Calculated properties

Within GGA-PBEsol, Ta3NbCo8Ga4 (space group Pm-3m) (no spin) is found to have a cell parameter a of 5.859 angstrom, a density of 11.44 g/cc and an average nearest-neighbour interatomic distance of 2.536 angstrom.

Within GGA-PBEsol, Li2CuTaSe2S2 (space group Fmm2) is found to have a volume of 21 A^3/atom.